With N12, we obtain for the (100) surface of Rh3NiB2 (C2/m) (5.5 Å film) a density of states within about 0.2 eV of the Fermi level of 1.238 states/eV per atom.
With DFT (r2SCAN), we obtain for the (101) surface of PtPd2Al (I4/mcm) (8.9 Å film) a density of states within about 0.2 eV of the Fermi level of 0.558 states/eV per atom.
With BEEF-vdW, we obtain for Sc5Co4Pd (P4/mmm, No. 123) a density of states within about 0.2 eV of the Fermi level of 0.638 states/eV per atom.
With hybrid DFT (HSE06), we obtain for the Nb4Mn5Al (110) surface (P4/mmm, No. 123) (8.6 Å slab) a density of states within about 0.2 eV of the Fermi level of 0.472 states/eV per atom, a spin polarisation near the Fermi level of -18.19 % and a largest spin moment on one atom of 3.626 μB.
With MS1, we obtain for a (110) film of SrTl (about 8 Å thick, with Ba for the outermost Sr) (remark: doubtful) a density of states within about 0.2 eV of the Fermi level of 0.484 states/eV per atom.
Calculations on PdSnSe2 (R-3m, No. 166) with DFT (PBEsol) yield a density of states within about 0.2 eV of the Fermi level of 0.570 states/eV per atom, a mean Fermi velocity of 7.305 10⁵ m/s, a shear modulus (Hill average) of 30.49 GPa, a Young's modulus (Hill average) of 81.64 GPa, an elastic constant C11 of 125.6 GPa and an elastic constant C12 of 62.56 GPa.
Calculations on a (100) film of FePt2Ni (about 9 Å thick) with HLE17 yield a density of states within about 0.2 eV of the Fermi level of 0.820 states/eV per atom, a spin polarisation near the Fermi level of -68.88 % and a largest spin moment on one atom of 3.271 μB.
With DFT (LDA), we obtain for the ThCr2Si2-type LaCo2P2 (101) surface (3.5 Å slab) a density of states within about 0.2 eV of the Fermi level of 0.953 states/eV per atom, a spin polarisation near the Fermi level of -39.21 % and a largest spin moment on one atom of 0.403 μB.
Calculations on a nanosheet of TaSiTe (P4/nmm, No. 129) (1L) with DFT (LDA) yield a density of states within about 0.2 eV of the Fermi level of 0.438 states/eV per atom.
With DFT (r2SCAN), we obtain for Fe3Co2 (P4/mmm, No. 123) a density of states within about 0.2 eV of the Fermi level of 0.338 states/eV per atom, a spin polarisation near the Fermi level of -21.67 % and a largest spin moment on one atom of 3.078 μB.
Calculations on the HfGe2BiO8 (100) surface (I-4m2, No. 119) (3.4 Å slab) with r2SCAN+D3(BJ) yield a density of states within about 0.2 eV of the Fermi level of 0.138 states/eV per atom.
Calculations on BaPdAg2 (R-3m, No. 166) with DFT (PBEsol) yield a density of states within about 0.2 eV of the Fermi level of 0.406 states/eV per atom, a mean Fermi velocity of 6.240 10⁵ m/s, a shear modulus (Hill average) of 18.44 GPa, a Young's modulus (Hill average) of 49.45 GPa, an elastic constant C11 of 118.3 GPa and an elastic constant C12 of 52.31 GPa.